Within SevenNet-l3i5 (machine-learned potential), the (100) surface of tetragonal indium bismuthide (InBi) in P4/nmm (12.2 Å film) is found to have a surface formation energy of 0.31 J/m².

Within PBE+D3(BJ), hafnium-site zirconium (next to 4 S and 2 Se) in monoclinic HfSSe in P2/m (under -3% of biaxial strain in the (100) plane ({0001} on the underlying hexagonal axes), 1 in 8) is found to have a unit-cell edge length a of 6.017 Å, a b of 3.548 Å, a c lattice constant of 6.130 Å, an average nearest-neighbor distance at the 6-coordinate dopant site of 2.578 Å and a relative change in volume per atom of -0.039 %.

Within HSEsol, a (001) film of Pt2GeSi (about 11 Å thick (on the ordered crystal's own axes), with Sn for the outermost Si) is found to have a theoretical E_gap of 0.00 eV.

Within DFT (PBE), a neutral oxygen-site vacancy in cubic Cd2ZrO4 in Fd-3m (28-atom cell, from the pure elements) is found to have a defect formation enthalpy ΔHf of 4.09 eV.

Experimentally, bulk ZnO (P63mc) has a band gap of 3.2 eV (bulk). The (10-10) surface of zinc oxide (ZnO) (11.2 Å film) was studied in HSE06@PBE, where its theoretical direct gap Eg,dir equals 2.555 eV.

Within PBE+D3, the (11-20) surface of rhombohedral GaAlNAs in R3m (5.4 Å film) is found to have an IP of 5.02 eV.

Within PBE+D3(BJ), a neutral sulfur-on-selenium antisite in hexagonal MoSSe in P-6m2 (24-atom cell, from the pure elements) is found to have a defect formation enthalpy ΔHf of -0.56 eV.

In3P2As in P3m1 was studied in DFT (PBE), where its unit-cell edge length a equals 4.267 Å and its c lattice constant equals 10.46 Å.

Within DFT (PBEsol), a thin film exposing the (110) face of HfRu (about 9 Å thick) is found to have a workfunction of 4.14 eV.

Within PBE+D3(BJ), a 2D sheet of monoclinic TiSnS4 in P2/m (1 layer) is found to have an IP of 6.33 eV.

Ti8CN3 in C222 was studied in DFT (PBE) (remark: doubtful: it includes the strain energy of another functional's geometry), where its enthalpy of mixing ΔH_mix from the I41/amd end members Ti2N and Ti2C equals -7.059 meV/atom.

Within DFT (PBEsol), oxygen-site hydrogen in alpha-PbO2-type germania (1 in 16) is found to have a ΔE_sub of 4.44 eV.

A neutral oxygen interstitial defect in trigonal SnPtS2Se2 in P3m1 (24-atom cell, from the pure elements) was studied in DFT-LDA (remark: doubtful: it includes the strain energy of another functional's geometry), where its defect formation enthalpy ΔHf equals -1.43 eV.

The (010) surface of orthorhombic Ta3CN2 in Amm2 (9.2 Å film) was studied in DFT (PBE), where its workfunction equals 4.45 eV.

A 2D sheet of monoclinic WMoTe4 in C2/m (1 layer) was studied in rev-vdW-DF2, where its enthalpy of formation equals -0.07 eV atom⁻¹.

The (11-20) surface of trigonal Ga3AsSb2 in P3m1 (6.4 Å film) was studied in revPBE (remark: doubtful: it includes the strain energy of another functional's geometry), where its surface formation energy equals 0.41 J/m².